Crystal; Symmetry; Theory; Compression modulus [GPa]
Sr2CoIrIn4; Amm2; PBEsol; 58
LiYRhAs; F-43m; PET-MAD-S 1.6 (machine-learned potential); 102